DFT results

monoclinic In2O7Si2 (space group C2/m, #12), Co dopant on an In site, substituted fraction x = 1/6 by r2SCAN+rVV10 => total spin moment per cell 4 μB, largest atomic spin magnetic moment 3.098 μB
orthorhombic Al3Ta2 (space group Fdd2, #43), (100) surface, 6.8-Å-thick slab by DFT (PBEsol) => E_surf 1.8 J m-2
D019 Fe3Ga (space group P63/mmc, #194), (10-10) surface, 13.2-Å-thick slab by HSEsol => DOS near EF (about ±0.2 eV) 0.331 states/eV per atom, spin polarisation of the electronic states near the Fermi level -26.89 %, largest atomic spin magnetic moment 3.038 μB
HgZn5Se6 (space group P1), Cu substituting for Zn (site 1 of 5), 1 in 20 by r2SCAN meta-GGA (remark: doubtful) => substitutional energy 1.8 eV
orthorhombic NiSe2Sr (space group Cmcm, #63) by HSE06 hybrid DFT => calculated bandgap energy 1.1 eV
orthorhombic In2Ti (space group Cmmm, #65), (100) surface, 4.2-Å-thick slab by r2SCAN meta-GGA => nearest-neighbor distance averaged over all atoms 2.796 Å, film thickness t from the outermost nuclear positions 3.306 Å, min. internuclear distance 2.660 Å
hexagonal Ru3Ta (space group P63/mmc, #194), neutral Ta vacancy, 24-atom simulation cell by HISS => DOS near EF (about ±0.4 eV) 0.779 states/eV per atom
rhombohedral Ca4S3 (space group R-3m, #166), (11-20) surface, 9.9-Å-thick slab by r2SCAN+D3(BJ)-ATM => electron work function 2.4 eV
α-O3Ti2, H dopant on an O site, x_H = 16.7% by PBEsol+DMFT => maximum dynamically screened moment of a d shell in the paramagnetic state 0.215 μB, largest instantaneous d-shell moment m_inst 1.418 μB
cubic Al2CuNi (space group Fm-3m, #225), (110) surface, 4.1-Å-thick slab by HSE06 hybrid DFT (remark: doubtful) => electron work function 4.7 eV
Pt8Ag3PdGe4 (space group Cm) by HSE06 hybrid DFT => volume per atom 16 A^3/atom
orthorhombic Ga4SSe3 (space group Pmc21, #26), Br dopant on a Se site (site 3 of 3), substituted fraction x = 1/12 by r2SCAN+D3(BJ) => calculated largest Eg near the Fermi energy 0.902 eV, calculated E_LUMO − E_HOMO 0.000 eV
trigonal CoIr2Sc3 (space group P-3m1, #164) by vdW-DF2 => DOS near EF (about ±0.4 eV) 0.379 states/eV per atom, spin polarisation of the electronic states near the Fermi level 16.27 %, largest atomic spin magnetic moment 0.699 μB
tetragonal Ir3Pt (space group P4/mmm, #123), Pd dopant on a Pt site, substituted fraction x = 1/8 by r2SCAN meta-GGA => a-axis length 2.729 Å, c 7.764 Å, mean distance between the dopant and its 12 nearest neighbours 2.767 Å, per-atom volume change ΔV/V0 -0.106 %
triclinic Au3Cu7Ga4 (space group P-1, #2), neutral Cu vacancy (next to 1 Au, 6 Cu and 4 Ga), 28-atom host supercell, chemical potentials taken from the elemental phases by r2SCAN meta-GGA => E_form 0.2 eV
orthorhombic Al2AuGaLa (space group Imm2, #44), (100) surface, 8.6-Å-thick slab by WC (remark: doubtful: it includes the strain energy of another functional's geometry) => E_surf 1.3 J m-2
Sc5Pt4Sn (space group P4/mmm), (110) surface, 9.2 Å film by DFT (PBEsol) => electron work function 3.7 eV
hexagonal Ag2Mg9Sr (space group P6/mmm, #191), Pb dopant on an Ag site, substituted fraction x = 1/12 by r2SCAN meta-GGA => DOS near EF (about ±0.4 eV) 0.361 states/eV per atom
cubic Cl6K2S (space group Fm-3m, #225) by DFT (PBEsol) => bulk modulus B 16 GPa
orthorhombic NbPdSi (space group Pnma, #62), Li dopant on a Si site, x_Li = 25% by DFT (PBEsol) => DOS near EF (about ±0.4 eV) 0.550 states/eV per atom
orthorhombic B2Ni5Y (space group Immm, #71), neutral Y vacancy, 32-atom simulation cell by r2SCAN+SOC => DOS near EF (about ±0.4 eV) 0.505 states/eV per atom
orthorhombic CrIr2 (space group Cmcm, #63), (001) surface, 6.4-Å-thick slab by HSE12 => DOS near EF (about ±0.2 eV) 0.493 states/eV per atom
orthorhombic Co3Ir3W2 (space group Amm2, #38), Ni dopant on an Ir site (site 1 of 2), substituted fraction x = 1/12 by r2SCAN meta-GGA => DOS near EF (about ±0.4 eV) 0.544 states/eV per atom, spin polarisation of the electronic states near the Fermi level 8.28 %, total spin moment per cell 12.22 μB, largest atomic spin magnetic moment 1.481 μB
orthorhombic Ag8Ba3 (space group Immm, #71) by HSE06 hybrid DFT => formation energy -0.2 eV per atom